Calculated properties

DFT-PBEsol run on Pd4Ni2Si3 (Amm2), (010) surface, 10.6 Å film finished: D(E) averaged from about 0.2 eV below to about 0.2 eV above EF = 0.305 states/eV per atom
DFT (LDA) run on 1T-rhodium ditelluride finished: D(E) averaged from about 0.2 eV below to about 0.2 eV above EF = 0.533 states/eV per atom, mean Fermi speed = 6.533 10⁵ m/s
MACE-MPA-0 (machine-learned potential) run on rhombohedral LaGaO3 (R-3c), (11-20) surface, 8.3 Å film finished: surface energy per unit area = 0.95 J/m2
DFT-r2SCAN run on Ta2NbN3 (R32), Zr substituting for Ta, 1 in 8 (remark: doubtful) finished: substitution energy = -0.21 eV